DFT results

When Ba2IrO6Ta [Fm-3m] is calculated with GGA-PBEsol, the formation energy from the elements is -2.50 eV per atom.

When O4Se6Si5 [I-4] is calculated with r²SCAN, the formation energy from the elements is -1.47 eV per atom.

When Ge3O16SiZn8 [P-4m2] is calculated with r²SCAN, the formation energy from the elements is -1.82 eV per atom.

When CaMg7Ni2O10 [C2/m] is calculated with r²SCAN+U+rVV10, the formation energy from the elements is -2.68 eV per atom.

When Th3N4 (trithorium tetranitride) [R-3m] is calculated with r²SCAN+rVV10, the formation energy from the elements is -1.90 eV per atom. In the lab, it shows a formation enthalpy of -1300 kJ/mol, or -1.93 eV/atom (298 K).

When Al2CsSbTe2 [P-4m2] is calculated with HSE06+D3, the formation energy from the elements is -0.66 eV per atom.

When BCo2Ir [Pnma] is calculated with r²SCAN, the formation energy from the elements is -0.13 eV per atom.

We ran r²SCAN on ScRu2Sn [Fm-3m] and found that its formation energy from the elements is -0.54 eV per atom.